Calculated properties

| compound | symmetry | system | method | remark | result |
|---|---|---|---|---|---|
| reaction Rh(acac)(cod)* → Rh(cyclo[CCH2CH2CHCHCH2CH2CH])(acac)* + H* on Rh(211) precovered with 7.9 O per nm² | - | 1.78 nm² cell, acac: acetylacetonate, cod: 1,5-cyclooctadiene | rev-vdW-DF2 | this method missed its lab check on clean surfaces' barriers; the surface itself rearranges; any barrier to entering the layer is left out | energy of the transition state relative to the gas-phase reactant -0.63 eV |
| GaAs | - | complex formed by a substitutional sulfur impurity at the arsenic site and the gallium vacancy, net magnetization 2 μB (q = 0), 1 μB (q = -1) | HISS | the spin is unsure | mass-weighted displacement ΔQ between the charge states (0/-1) 4.19 amu^½ Å; largest displacement of an atom between the charge states (0/-1) 0.35 Å |
| hydroxylated alpha-Al₂O₃(0001) (5.1 terminal and 5.1 bridging OH per nm²) | - | reaction O-H* + SiH(NMe2)3 → O-SiH(NMe2)2* + HNMe2 (first ligand exchange), lateral cell area of 1.37 nm² | transition-state theory on rev-vdW-DF2//r2SCAN+rVV10 | r2SCAN+rVV10 missed its lab check on barriers; a lower path may exist | log10 of the rate constant of crossing the barrier in s⁻¹ (from the adsorbed state, 100 °C) 0.5; log10 of the rate constant of crossing the barrier in s⁻¹ (from the adsorbed state, 200 °C) 3.0; log10 of the rate constant of crossing the barrier in s⁻¹ (from the adsorbed state, 300 °C) 4.7; log10 of the rate constant of crossing the barrier in s⁻¹ (from the adsorbed state, 400 °C) 5.8 |
| AlCl₄* → AlCl₃* + Cl* on θ-CuAl₂(101) (Al/Cu-terminated) | - | - | RPBE//rev-vdW-DF2 | - | activation barrier from the adsorbed reactant 0.30 eV |
| NbAl3 | I4/mmm | Bi on Nb's site | RPBE on r2SCAN geometries | not checked against measurements | solution energy (against bulk Bi and bulk Nb) 5.52 eV |
| Al(CH3CH(CH2)CH3)3 adsorbed on Al/Sc-terminated Al3Sc(111) precovered with 5.4 I per nm² | - | lateral cell area: 2.03 nm² | rev-vdW-DF2 | - | longest Al-C bond length within the adsorbate 2.00 Å; longest C-C bond length within the adsorbate 1.54 Å |
| diffusion of the pair of substitutional Si and a vacancy on Ta sites along the Σ7 (21-30) twin boundary in WC-type TaN | - | - | RPBE | not checked against measurements; not relaxed in its magnetic state | migration barrier in the easiest direction minus the bulk's 0.16 eV; migration barrier in the easiest direction minus the bulk's, plus the segregation energy -1.22 eV |
| clean wurtzite ZnO(10-10) slab | - | ordered monolayer of the carboxylic acid C7H5F9O2 (R-COOH → RCOO* + H*, R = 1H,1H,2H,2H-perfluorohexyl, H* on a surface anion), 2.39 molecules/nm², 2 per cell | rev-vdW-DF2 | this kind of calculation missed its lab check | monolayer thickness (from the uncoated surface's top atom to the molecules', not counting H) 7.4 Å |